Computed values

r2SCAN+rVV10 run on bare W(110), reaction Hf(MeCp)2Me(OMe) → Hf(MeCp)2(OMe)* + Me* (Hf(MeCp)2Me(OMe) = methoxo(methyl)bis(methylcyclopentadienyl)hafnium) at a full inhibitor layer of (dimethylamino)trimethylsilane (bound by SiMe3(NMe2) → SiC5H14N* + ½ H2; 2.0 per nm²), less one molecule per cell,, 1.48 nm² cell (remark: not checked against measurements) finished: ΔE_rxn (separated reactants → adsorbed products) = -2.28 eV
rev-vdW-DF2 run on reaction Al(N(CH3)2)* + H* → Al* + HN(CH3)2* on Al-terminated Al3Ti(110) (remark: this method puts whole depositions too far uphill) finished: reaction energy with each species adsorbed separately = -0.02 eV
optB88-vdW//rev-vdW-DF2 run on splitting of SiCl₂CH₃* into co-products CH₃* and SiCl₂* on the (0001) face of ruthenium (remark: not checked against measurements) finished: reaction energy with each species adsorbed separately = 0.07 eV
r2SCAN+rVV10//rev-vdW-DF2 run on cyclo[C(CHCH₃)CHCHCHCH]* → cyclo[C(CHCH₂)CHCHCHCH]* + H* on Ir(111) (remark: not checked against measurements) finished: reaction energy with each species adsorbed separately = -0.17 eV